DFT results

N-for-O substitution at the (010)-plane 180° ferroelectric domain wall in o-phase (Pca2_1) HfO2, with the tetragonal pattern kept and the polar layers in register, charge -1, defect at (0.25, 0.25, 0.25) of the non-polar parent's cell, 4-fold O site, one defect per 53 Å² of wall by r²SCAN+rVV10 → smallest N bond length, most stable domain-wall configuration 2.08 Å, Bader charge of N at its most stable site at the domain wall -1.73 e, shortest nitrogen bond in the energetically preferred domain 2.08 Å, Bader charge on N in the energetically favored domain -1.73 e
N in place of O at the 180° domain wall on (010) in polar orthorhombic (Pca21) Hf0.5Zr0.5O2, with the tetragonal pattern kept and the polar layers in register, cations ordered in planes that alternate along c, charge -1, defect at (0.25, 0.75, 0.25) of the non-polar parent's cell, 3-fold O site, one defect per 53 Å² of wall by r²SCAN+rVV10 → smallest N bond length, most stable domain-wall configuration 2.05 Å, Bader charge of N at its most stable site at the domain wall -1.74 e, shortest nitrogen bond in the energetically preferred domain 1.99 Å, Bader charge on N in the energetically favored domain -1.66 e
N_O at the 180° (100) domain wall in tetragonal BaTiO3, with a and b clamped to SrTiO3, charge -1, defect at (0.5, 0.5, 0) of the non-polar parent's cell, one defect per 65 Å² of wall by r²SCAN+rVV10 → smallest N bond length, most stable domain-wall configuration 1.79 Å, Bader charge of N at its most stable site at the domain wall -1.52 e, shortest nitrogen bond in the energetically preferred domain 1.79 Å, Bader charge on N in the energetically favored domain -1.52 e
N-for-O substitution at a (11-20)-plane 180° domain wall in the R3c phase of LiNbO3, the Y wall, charge -1, defect at (0.625, 0.875, 0.25) of the non-polar parent's rhombohedral cell, one defect per 82 Å² of wall by r²SCAN+rVV10 → smallest N bond length, most stable domain-wall configuration 1.83 Å, Bader charge of N at its most stable site at the domain wall -1.47 e, shortest nitrogen bond in the energetically preferred domain 1.85 Å, Bader charge on N in the energetically favored domain -1.47 e